Simulation summary

compound; symmetry; case; method; work function φ [eV]
(110) α-polonium surface; -; thickness t = 11.7 Å; HSE06; 4.5
(100) MgZrRh surface; P4/nmm; thickness t = 16.2 Å; r2SCAN; 3.9